gaseous Ta(SiH3)(CO)4
functional: PW6B95-D3(BJ)//ωB97X-D3(BJ)
spin-splitting energy E(S = 1) − E(S = 0): 54.6 kJ mol⁻¹